Computed values

Within DFT-HSE06, Ru on Si's site in amorphous Si2N2O (mean over sites) (remark: this method failed its lab check in oxides; a learned potential made the glass) is found to have a transition level above valence band (+1/0) of 0.92 eV, a transition level below conduction band (+1/0) of 3.76 eV, a transition level above valence band (0/-1) of 2.10 eV, a transition level below conduction band (0/-1) of 2.59 eV, a transition level above valence band (-1/-2) of 3.60 eV and a transition level below conduction band (-1/-2) of 1.08 eV. amorphous gallium germanium oxide (Ge/(Ga+Ge) = 0.3) was studied in r2SCAN+rVV10 (remark: a learned potential made the glass), where its electronic dielectric constant equals 3.39 and its static dielectric constant equals 10.7.